Ni8Sb (space group I4/mmm), (101) surface, 12.9 Å film by GAM (remark: doubtful: it includes the strain energy of another functional's geometry) => surface energy σ 2.10 J/m²
MgZnSe2 (space group Pna21), (010) surface, 8.2 Å film by DFT (r2SCAN) => surface energy σ 0.42 J/m²